{"compound": "ordered Hf0.5Zr0.5O2", "space_group": "Pc", "system": "Sc_Hf–Si_Hf, -1 charge state, polar o-phase, Hf and Zr ordered on alternate (001) planes", "method": "DFT-r2SCAN", "Bader atomic charge at a single Zr site (distance to defect centre: 2.8 Å) [e]": 2.66, "Bader atomic charge at a single O site (distance to defect centre: 3.1 Å) [e]": -1.34, "Bader atomic charge at a single O site (distance to defect centre: 3.2 Å) [e]": -1.30, "net Bader charge of one oxygen atom located 3.5 Å from the center of the defect, for the lower-valued of 2 kinds of site there [e]": -1.51, "Bader charge on a single O atom at 3.5 Å from the defect centre, the higher of 2 distinct values there [e]": -1.31, "net Bader charge of one oxygen atom located 3.7 Å from the center of the defect, for the lower-valued of 2 kinds of site there [e]": -1.33}